Calculated properties

Compound & Symmetry & System & Theory & Result \\
\hline
gamma′-Fe3PdN & - & - & TPSS & magnetization M 1.63 μ_B/atom \\
ordered Si0.5Ge0.5 & P-6m2, hexagonal & -1.5% biaxial strain in the (10-10) plane & DFT-r2SCAN & strain-induced change in total energy 6.603 meV per atom; mean in-plane stress σ∥ (positive = tensile) -3.240 GPa \\